hexagonal Laves phase CaMg2 / r²SCAN (remark: doubtful: the k-mesh, or the interpolation on it, may be too coarse) / lattice parameter a: 6.274 Å / c-axis length: 9.951 Å [expt.: a = 6.239, c = 10.146 Å (hexagonal)]
Ca2MgPtPd in Imm2 / PBE / lattice parameter a: 4.342 Å / lattice parameter b: 8.872 Å / c-axis length: 5.908 Å / density: 5.924 g/cm^3 / mean distance to the closest neighbouring atom: 2.841 Å / minimum atomic pair distance r_min: 2.668 Å